low-density a-InGaZnO4 model with ρ = 4.75 g·cm⁻³, nearest metal to an H on metal at an O vacancy holding one H (charge +1); r2SCAN ΔSCF (remark: not checked against measurements; a learned potential made the glass; without the cell's charged background, about 0.2 eV higher per unit of positive charge; some sites include a lasting rearrangement of the glass); Ga 2p XPS binding-energy shift from the element's average in the defect-free film (mean over 12 Ga-occupied sites) 0.37 eV; minimum Ga 2p core-level binding-energy shift over 12 Ga sites (relative to the Ga mean in the defect-free film) -0.10 eV; Ga 2p core-level binding energy shift relative to the Ga average in the defect-free film (maximum over 12 sites where the atom is Ga) 0.93 eV; In 3d XPS binding-energy shift from the element's average in the defect-free film (mean over 7 In-occupied sites) 0.25 eV; minimum In 3d core-level binding-energy shift over 7 In sites (relative to the In mean in the defect-free film) -0.06 eV; In 3d core-level binding energy shift relative to the In average in the defect-free film (maximum over 7 sites where the atom is In) 0.51 eV